rutile TiO2 with 1 In for Ti and 1 Sb for Ti in 16 formula units, lowest arrangement found, stress-free, space group Cm, the ideal rutile cell's axes a ≤ b; DFT-PBEsol (remark: not checked against measurements; the rutile cell can't hold a distortion that may lower it); lattice parameter along the a axis: 4.623 angstrom; lattice parameter b: 4.623 angstrom; c: 2.977 angstrom; volume per f.u.: 31.82 Å^3; largest deviation of α, β or γ from 90°: 0.1 degrees
NH2/NH-terminated β-Si3N4(0001) (6.0 NH2/nm², 6.0 NH/nm²), etch step (*N)SnF3 + HF(g) + H2O(g) → *NH + H2O(g) + SnF4(g) (HF breaking the last Sn-N back bond, with H2O as the proton's relay; once the site has reacted with 2 HF; Sn in place of the reacting Si atom; the site also has a dative bond to *NH; the site also has a dative bond to *NH2), supercell cross-section 1.50 nm²; RPBE//r2SCAN+rVV10 (remark: r2SCAN+rVV10 missed its lab check on barriers; a higher saddle may lie on the way; the saddle covers only part of the step); max(E_later − E_earlier) over all pairs of states on the reaction pathway, desorption included: 1.65 eV